Simulation summary

Q: What does DFT-HSE06 give for Al2 Nb1 O8 Ta1 in Cm?
A: The theoretical widest gap near the Fermi level is 5.327 eV and the theoretical gap between filled and empty levels is 5.327 eV.

Task: estimate the AM05 result for substitutional Au on the Cu site (next to 4 Cr and 8 Pt) in Cr1 Cu3 Pt4 in C2/m (substituted fraction x = 1/12) (remark: doubtful: the average over energy may be far from the value at the Fermi level itself, and can even change the other way).
Answer: spin polarisation near the Fermi level 30.17 %

Q: What does SCAN+rVV10 give for TaVWSi6 in Fmm2 (remark: doubtful: it includes the strain energy of another functional's geometry)?
A: The energy of formation is -0.34 eV per atom.

Task: estimate the DFT-r2SCAN result for C substituting for N in BZrN2Cl in I-4m2 (1 in 10).
Answer: net spin moment of the cell 0.999 μB and largest spin moment on one atom 0.344 μB